DFT results

PET-OMat-S+D3(BJ) (machine-learned potential) run on InB₃N₃P (space group Pmm2) finished: lowest optical phonon frequency at Γ (imaginary shown as negative) = -150.2 cm^-1
DFT-PBE run on C1b MnPtSn finished: lowest optical phonon frequency at Γ (imaginary shown as negative) = 154.2 cm^-1
DFT (LDA) run on alpha-SnO, +0.8% axial strain in the [001] direction finished: lowest optical phonon frequency at Γ (imaginary shown as negative) = 115.0 cm^-1
DFT-PBE run on CaFCl (space group F-43m) finished: lowest optical phonon frequency at Γ (imaginary shown as negative) = 114.7 cm^-1
DFT-PBEsol run on defect chalcopyrite HgAl2Se4 (space group I-4), -3% biaxial strain in the (110) plane finished: lowest optical phonon frequency at Γ (imaginary shown as negative) = 47.48 cm^-1
PET-OMat-S (machine-learned potential) run on AsSb (space group P4/mmm) finished: lowest optical phonon frequency at Γ (imaginary shown as negative) = 42.34 cm^-1
rev-vdW-DF2 run on Li2AgPb (space group F-43m) finished: lowest optical phonon frequency at Γ (imaginary shown as negative) = 105.6 cm^-1
PET-OMat-S (machine-learned potential) run on tetragonal WSi₂ (space group I4/mmm), +1% axial strain in the [001] direction finished: lowest optical phonon frequency at Γ (imaginary shown as negative) = 254.6 cm^-1
DFT-PBE run on LaCuOS (space group P4/nmm), +1.5% (110) biaxial strain, out-of-plane dimension fixed finished: lowest optical phonon frequency at Γ (imaginary shown as negative) = 50.50 cm^-1, average high-frequency dielectric constant = 7.337, long-wavelength index of refraction (isotropic average) = 2.709
DFT-r2SCAN run on wurtzite CdS (space group P6₃mc) finished: lowest optical phonon frequency at Γ (imaginary shown as negative) = 42.25 cm^-1
WC run on TiMoN₂ (space group P-6m2) finished: lowest optical phonon frequency at Γ (imaginary shown as negative) = 160.4 cm^-1
MACE-MPA-0 (machine-learned potential) run on BaSrNbTiO₆ (space group Pmmm) finished: lowest optical phonon frequency at Γ (imaginary shown as negative) = -102.7 cm^-1
PET-OMAD-S (machine-learned potential) run on TiTaW₂ (space group Pmmm) finished: lowest optical phonon frequency at Γ (imaginary shown as negative) = 114.2 cm^-1
SevenNet-0 (machine-learned potential) run on CsSb2Se6 (space group Fd-3m) finished: lowest optical phonon frequency at Γ (imaginary shown as negative) = -46.19 cm^-1
DFT-PBEsol run on zincblende CuCl, +2% [001] uniaxial strain, lateral dimensions fixed finished: lowest optical phonon frequency at Γ (imaginary shown as negative) = 154.0 cm^-1
DFT-PBEsol run on Ta₃VO₁₀ (space group Amm2), under +3% shear between [001] and [100] finished: lowest optical phonon frequency at Γ (imaginary shown as negative) = -94.13 cm^-1, average high-frequency dielectric constant = 4.670, long-wavelength index of refraction (isotropic average) = 2.161
DFT-PBEsol run on AgLiCl₂ (space group R-3m) finished: lowest optical phonon frequency at Γ (imaginary shown as negative) = 82.06 cm^-1
SevenNet-l3i5 (machine-learned potential) run on CuAlO₂ (space group I-42d) finished: lowest optical phonon frequency at Γ (imaginary shown as negative) = -89.33 cm^-1
DFT (LDA) run on Ga₂O₂Se (space group I4/mmm) finished: lowest optical phonon frequency at Γ (imaginary shown as negative) = -89.06 cm^-1
GFN1-xTB (tight binding) run on B1 SiC, +1.2% axial strain in the [111] direction finished: lowest optical phonon frequency at Γ (imaginary shown as negative) = 272.7 cm^-1
PET-OMat-S (machine-learned potential) run on MnCo₃ (space group C2/m) finished: lowest optical phonon frequency at Γ (imaginary shown as negative) = 129.3 cm^-1
rev-vdW-DF2 run on ZnSnN2 (space group R3m) finished: lowest optical phonon frequency at Γ (imaginary shown as negative) = 86.79 cm^-1
SevenNet-l3i5 (machine-learned potential) run on ordered Ge₀.₇₅Sn₀.₂₅ (space group P-3m1), (0001) in-plane biaxial strain of +0.8% finished: lowest optical phonon frequency at Γ (imaginary shown as negative) = 34.26 cm^-1
PET-MAD-S 1.6 (machine-learned potential) run on Au₂CuSn (space group P4mm) finished: lowest optical phonon frequency at Γ (imaginary shown as negative) = 41.42 cm^-1